First-principles data

Σ3 (111)[11̄0] symmetric tilt grain-boundary diffusion of the substitutional Ti–vacancy pair, vacancy on Ni sites, in CsCl-type NiAl | DFT-PBEsol (remark: not checked against measurements; the defect's lowest form includes an antisite, and might come apart; a path might leave an antisite behind; a lower path may exist) | migration barrier (along [1-10]): 2.40 eV | migration barrier (along [11-2]): 2.40 eV | migration barrier in the easiest direction minus the bulk's: -0.33 eV | migration barrier in the easiest direction minus the bulk's, plus the segregation energy: -1.46 eV
the aqueous oxidation of the Ge-H bond of GeH2(SiH3)-H (a cluster model of SiGe) by ClO⁻, 3 further explicit waters, etchant at 1 mol/L, one-step oxidation | LC-ωPBE-D3(BJ)/SMD//B3LYP-D4 (remark: this method missed its lab check; the change with temperature is unreliable; B3LYP-D4 and ωB97M-V disagree, so the saddle may be misplaced; only the oxidant's O transfer was searched, and its Cl transfer may be much faster; ωB97M-V's barriers for Ge and SiGe are far above those from measured etch rates) | log10 of the Eyring rate per bond in s⁻¹ (80 °C, 1 mol/L of etchant): -12.0
MgO, defect pair of a N atom occupying an O lattice site and a N atom occupying an O lattice site, charge +2, spin 1, about D2h symmetry, nucleus: N with 1 N at 1.30 Å and 4 Mg at 2.03 to 2.32 Å, part of the defect and with the most spin, mean of 2 alike | r²SCAN on HSE06 geometries | quadrupole coupling eQVzz/h of ¹⁴N: 2.00 MHz | net spin on the atom (in its Voronoi cell): 0.841 electrons
clean GaP(110) surface, etch step *Ga + *PH2 + HBr(g) → *Ga-Br + PH3(g) (HBr turning PH2 into PH3; once the site has reacted with 2 HBr), 1.25 nm² supercell | r²SCAN+rVV10 | length of the new Ga-Br bond in the product: 2.27 Å
one Ta adatom on freestanding perfect 1H-MoS₂ monolayer with the in-plane lattice expanded by 4% biaxially, transition-state structure for through-plane migration across the sheet | r²SCAN+rVV10 (remark: the spin state depends on the k-mesh; the highest hop lies on one face, not in the crossing) | Hirshfeld moment of Ta: 2.56 μB | net spin moment: 5 μB
near-interface C_O plus H in an a-HfO₂/a-In₃GaZn₂O₈ stack, d_int = 0.5 Å (in a-In₃GaZn₂O₈, from interface #1) | TASK (remark: one site in one model; the glass itself may hold the carrier; the passivant doesn't stay bonded at the defect; the defect moves or rebonds away from this site; includes a wider rearrangement of the stack; the same calculation in HSE06 missed its lab check) | transition level above valence band of amorphous In3GaZn2O8 (+7/+3): 1.68 eV
h-BN, defect pair of a N vacancy defect and an Al atom occupying a B lattice site, in the 0 charge state with spin 1/2, roughly C2 point symmetry, at the measured lattice | DD-PBE0 on HSE06 geometries | net spin on all the Al atoms: 0.12 electrons | net spin on all the B atoms: 0.75 electrons | net spin on all the N atoms: 0.13 electrons
cubic Sc2O3 [Ia-3], Ag on Sc's site, on the 8a site with 6 O neighbours at a mean 2.12 Å | DD-RSH-CAM (remark: less sure for a partly filled d or f shell; the host's gap may be too wide) | transition level above valence band (0/-1): 2.54 eV | transition level below conduction band (0/-1): 4.74 eV | transition level above valence band (-1/-2): 3.38 eV | transition level below conduction band (-1/-2): 3.89 eV